Calculated properties

Within hybrid DFT (HSE06), a W substitutional on In adjacent to a Zn antisite on the Ga site (WIn–ZnGa) in indium gallium zinc oxide (InGaZnO4) (P2/m, No. 10) (cation-ordered supercell, global-minimum configuration found per charge state) (remark: the supercell may bias an open shell's anisotropy; not checked against measurements) is found to have a hydrostatic strain-induced shift in formation energy for charge state q = 0 at ΔV/V = -1.5% of 9 meV, a change in defect formation energy at -2% biaxial strain in the (001) plane for charge state 0 of -6 meV, a change in defect formation energy at -1% strain under uniaxial stress along [100], charge state 0 of 6 meV and a change in defect formation energy at +1% strain under uniaxial stress along [100], charge state 0 of -3 meV.